crystal & symmetry & method & remark & highest optical phonon frequency at Γ [cm-1] \\
\hline
rock-salt lanthanum monotelluride & Fm-3m, no. 225 & PET-MAD-S 1.6 (machine-learned potential) & without LO-TO splitting & 143 \\
zinc metasilicate & R32, no. 155 & MACE-MPA-0 (machine-learned potential) & without LO-TO splitting & 784 \\